Computed values

With DFT-r2SCAN, we obtain for an O atom (bonded to 2 In and 2 Zn; to 2 In and 1 Zn without the defect; 3.52 Å from the defect) at an O vacancy (charge +2; the missing O was bonded to 3 In and 1 Zn; nearest metals In at 2.4 Å, In at 2.6 Å, Zn at 2.8 Å, In at 3.2 Å and Zn at 3.3 Å) in low-density a-InGaZnO$_4$ (ρ = 5.24 g/cm³) (remark: not checked against measurements; a learned potential made the glass; includes a lasting rearrangement of the glass; without the cell's charged background, about 0.2 eV higher per unit of positive charge; with the core hole its sign may differ) an initial-state O 1s core-level shift (CLS) from the mean O binding energy in the defect-free film of -0.40 eV and an O 1s binding energy shift in the initial-state approximation, relative to the same atom without the defect of -0.17 eV.